At the r²SCAN level, an indium-on-silicon substitution in D88 Zr₅Si₃ (substituted fraction x = 1/12) shows a ΔE_sub of 1.7 eV.

According to GGA-PBEsol, In substituting for Sn (6-fold site) in LaRuSn3 (I4mm) (1 in 15) has an electronic density of states near the Fermi level (within about 0.4 eV) of 0.462 states/eV per atom.

At the DD-r2SCANH level, Fr₂KAlCl₆ (Fm-3m) shows a computed largest eigenvalue gap in the neighborhood of the Fermi level of 7.875 eV and a computed ε(lowest unoccupied) − ε(highest occupied) of 7.875 eV.

At the GGA-PBEsol level, a neutral missing nickel atom (site 2 of 2) in CoNi₃Si₈ (Cmmm) (24-atom cell, μ_i = μ_i(pure element)) shows a formation energy E_f of 2.6 eV.

At the HISS+SOC level, the Na₂HOBr (010) surface (P2₁/m) (slab thickness = 7.4 Å) shows an IP of 7.3 eV.

At the HISS+SOC level, HfZr₂S₄Se₂ (P-3m1) shows a computed largest eigenvalue gap in the neighborhood of the Fermi level of 1.460 eV and a computed ε(lowest unoccupied) − ε(highest occupied) of 1.460 eV.

According to N12, Cs₃RbPd₂H₄ (Amm2) has a m_e* of 0.39 m0.

At the HSE level, the (010) surface of MgCdTe2 (C2/m) (4.2 Å film) shows an electron affinity of 3.6 eV.